Calculated properties

(011̄2) facet of InF₃, ligand transfer F* + HI → I* + HF, which hands I to a top In atom (originally bonded to 6 F), 1.17 nm^2 surface supercell | r2SCAN+rVV10 | I-In distance at the transition state (a bond that the reaction forms): 3.12 Å | H-F distance at the transition state (a bond that the reaction forms): 1.68 Å | H-I distance at the transition state (a bond that the reaction breaks): 1.65 Å | F-In distance at the transition state (a bond that the reaction breaks): 2.52 Å | lower bound on the transition state's imaginary frequency: 183 cm-1